DFT results

B20 manganese monosilicide, under biaxial strain of +1% in the (110) plane
functional: AM05
computed bandgap: 0.00 eV
experiment: unstrained MnSi (P213): band gap = 0 eV (a metal, no gap)